compound & space group & functional & result \\
\hline
Ba3Bi7Pt2 & P2/m, no. 10 & r2SCAN+rVV10 & minimum Pt–Bi interatomic distance 2.73 angstrom; NN Bi–Bi separation 3.06 angstrom; minimum Ba–Bi interatomic distance 3.57 angstrom; minimum Ba–Pt interatomic distance 3.66 angstrom \\
In11La5Ni6 & Cmmm, no. 65 & DFT (r2SCAN) & ΔEf -0.5 eV/atom \\